Calculated properties

crystal  symmetry  system  theory  result
Au<sub>2</sub>Ga<sub>2</sub>In  -  (0001)-oriented slab, ~13 Å thick, indexed on the ordered crystal's axes, outermost Ga replaced by Al  DFT (PBEsol)  mean nearest-neighbour (NN) spacing 2.612 angstrom; thickness d from the bottommost to the topmost atom 10.58 angstrom; substituent–host NN distance in the slab 2.517 angstrom
CdISb<sub>3</sub>Zn(010) surface  Cc  film 10.0 angstroms in thickness  DFT-LDA  mean nearest-neighbour (NN) spacing 2.700 angstrom; vertical distance between the film's topmost and bottommost nuclei 9.356 angstrom; closest atom–atom distance 2.563 angstrom
GaPtSrZn(11-20) surface  R3m  film 10.9 angstroms in thickness  DFT (PBEsol)  work function Φ 3.63 eV
zinc tin trioxide (ZnSnO<sub>3</sub>)  C2/m  (100)-oriented surface, film 19.0 angstroms in thickness  DFT (PBE)  VBM depth below vacuum 6.09 eV